When YZr3Rh4 (R-3m) is calculated with r²SCAN, the wavelength (dip in reflectance) is 410 nm and the reflectance (dip in reflectance) is 40 %.

When Ti6ZnAl (P4/mmm) is calculated with r²SCAN, the wavelength (dip in reflectance) is 450 nm and the reflectance (dip in reflectance) is 51 %.